Compound, System, Theory, Remark, ⁶⁷Zn quadrupole coupling constant (C_Q) [MHz], Quadrupolar asymmetry
a-InGaZnO4, "Zn atom (neighbours O at 1.85, 1.93, 2.00 and 2.11 Å; nearest metal Ga at 2.74 Å; 2.32 Å from the defect) at interstitial H (charge +1; as a hydroxyl; nearest metals Zn at 2.3 Å, In at 2.5 Å, In at 2.6 Å, Ga at 2.8 Å and Zn at 3.0 Å)", HSE06 on r2SCAN geometries, "such values missed their lab check; a learned potential made the glass; the sign means little, as η is near 1", -32.5, 0.99